Simulation summary

## InAl5As3Sb3 (space group P3m1), neutral Al-on-Sb antisite (site 1 of 3), 36-atom cell
r2SCAN results
remark: doubtful: the moment doesn't fit the electron count, so bands are partly filled on this k-mesh
total spin moment per cell: 0.668 μ_B
largest atomic spin magnetic moment: 0.059 μ_B

## Co1 O6 Ru1 Sr3 (space group R3̄c), Ta_Ru, 1 out of 4
PBEsol results
total spin moment per cell: 17 μ_B
largest atomic spin magnetic moment: 2.550 μ_B

## α-UO3 (space group P-3m1), Cl substituting for O (2-fold site), 1 in 27
PBEsol results
total spin moment per cell: 1 μ_B
largest atomic spin magnetic moment: 0.232 μ_B

## YO (space group R-3m), neutral Y vacancy (14-fold site), 28-atom cell
r2SCAN results
total spin moment per cell: 1 μ_B
largest atomic spin magnetic moment: 0.027 μ_B

## Cu1 Ge1 O3, neutral V_O (site 2 of 3) in a sheet, cell size N_atoms = 30
PBEsol results
remark: not the ground state
total spin moment per cell: 4 μ_B
largest atomic spin magnetic moment: 0.603 μ_B

## F2 H1 Na1 (space group R3̄m), Pb_Na, 1 out of 8
AM05 results
total spin moment per cell: 0.999 μ_B
largest atomic spin magnetic moment: 0.493 μ_B

## Se6 Ti1 V2, neutral Vac_V in a sheet, cell size N_atoms = 27
HISS results
total spin moment per cell: 3.411 μ_B
largest atomic spin magnetic moment: 1.725 μ_B

## Ba3SSe2 (space group C2/c), As substituting for S, 1 in 6
PBEsol results
total spin moment per cell: 1 μ_B